Simulation summary

With DFT-HSE06, we obtain for a Li_i (q = 0) center in H4Na2Ni (space group I4/mmm) (supercell size: 35 atoms, reference: pure elements) (remark: doubtful: it includes the strain energy of another functional's geometry) a formation energy of 1.46 eV.